First-principles data

- Ag4CaAs2 (R-3m), on the lattice of Ag4CaSb2: PET-OMat-S (machine-learned potential) lowest zone-center optical phonon frequency (negative if imaginary) -28.93 cm-1
- GdTeCl (P4/nmm): rMS-RPBEl magnetic moment per atom 2.33 Bohr magnetons per atom